DFT results

| crystal | symmetry | case | theory | result |
|---|---|---|---|---|
| Ba4PtP | #10 | -1% biaxial strain in the (010) plane | HSE06 | DOS within ~0.2 eV of E_F 0.525 states/eV per atom |
| AuIn2 | Fm-3m | +1.5% uniaxial strain along [110] | r²SCAN | DOS within ~0.2 eV of E_F 0.332 states/eV per atom; mean Fermi speed 12.08 10⁵ m/s; E(ε) − E(0) 0.073 meV/atom; uniaxial stress (tension positive) 0.487 GPa |
| Nb2W5 | #166 | -0.5% biaxial strain in the (0001) plane | vdW-DF3-opt2 | DOS within ~0.2 eV of E_F 0.412 states/eV per atom; E(ε) − E(0) 1.357 meV/atom; mean in-plane stress (negative in compression) -2.073 GPa |
| Cu2VS4 | #111 | - | HSE06+D3(BJ) | DOS within ~0.2 eV of E_F 0.592 states/eV per atom |
| Rh2Cu | #139 | - | PBEsol | DOS within ~0.2 eV of E_F 1.394 states/eV per atom; mean Fermi speed 3.247 10⁵ m/s; directionally averaged bare plasma frequency 6.273 eV; Drude ħω_p (ab-plane component) 6.308 eV; c-axis Drude plasma frequency 6.203 eV; ⟨ρλ⟩ (orientational average) 5.135 10⁻¹⁶ Ω m² |
| HfGe | #194 | started as wurtzite | MS2 | DOS within ~0.2 eV of E_F 0.158 states/eV per atom; total-energy difference E − E_Fm-3m 442.2 meV/atom |
| HfAlC2 | P4/mmm | +2.4% uniaxial strain along [001] | MS0 | DOS within ~0.2 eV of E_F 0.576 states/eV per atom; mean Fermi speed 4.551 10⁵ m/s; E(ε) − E(0) 4.981 meV/atom; uniaxial stress (tension positive) 6.174 GPa |
| Ti4CuAg | #123 | on the lattice of Ti4AuAg | HSE06 | DOS within ~0.2 eV of E_F 0.406 states/eV per atom |